Task: estimate the PBEsol result for Fe substituting for Mo in β-MoSi2 (P6222) (1 in 9).
Answer: calculated gap between filled and empty levels 0.000 eV

Q: What does BEEF-vdW give for neutral interstitial indium in triclinic AlAs5In6Sb2 (P1) (28-atom cell)?
A: The calculated gap between filled and empty levels is 0.000 eV.

Q: What does HSE06 give for titanium at the vanadium position in hexagonal Na2NbS4V (P-6m2) (1 in 4) (remark: doubtful: the k-mesh, or the interpolation on it, may be too coarse)?
A: The calculated gap between filled and empty levels is 0.000 eV, the net spin moment of the cell is 0.500 μB and the largest spin moment on one atom is 0.428 μB.

Task: estimate the HSE06 result for P substituting for Si (site 4 of 13) in Sn3Si13 (Pm) (1 in 26).
Answer: calculated gap between filled and empty levels 0.000 eV

Q: What does HISS give for zinc at the indium position in rhombohedral Cd3InO6Sc (R3m) (1 in 4)?
A: The calculated gap between filled and empty levels is 0.000 eV and the net spin moment of the cell is 1 μB.

Q: What does HSE06 give for a neutral tin vacancy defect (site 3 of 3) in tetragonal Ge11Sn5 (P-4m2) (32-atom cell)?
A: The calculated gap between filled and empty levels is 0.000 eV.

Q: What does HSE06 give for rhodium at the titanium position in baddeleyite-type titania (1 in 8)?
A: The calculated gap between filled and empty levels is 1.619 eV, the net spin moment of the cell is 1 μB and the largest spin moment on one atom is 0.652 μB.

Q: What does PBEsol give for Te substituting for Cd in zinc-blende CdS (F-43m) (1 in 16)?
A: The calculated gap between filled and empty levels is 0.505 eV.

Q: What does r2SCAN give for a neutral Ge vacancy (site 2 of 9) in Sn3Ge9Si2 (P1) (28-atom cell)?
A: The calculated gap between filled and empty levels is 0.000 eV.

Q: What does HSE06 give for rhombohedral CdHgSTe (R3m)?
A: The calculated gap between filled and empty levels is 0.046 eV.

Task: estimate the LDA result for antimony at the tellurium position (site 1 of 4) in trigonal Mo4S3SeTe4 (P3m1) (1 in 12).
Answer: calculated gap between filled and empty levels 0.000 eV

Task: estimate the HSE06 result for a neutral Zn vacancy (site 6 of 6) in Zn6S2Se3Te (Cm) (36-atom cell) (remark: doubtful: the run may have ended in a false, metastable or unconverged electronic or spin state).
Answer: calculated gap between filled and empty levels 0.000 eV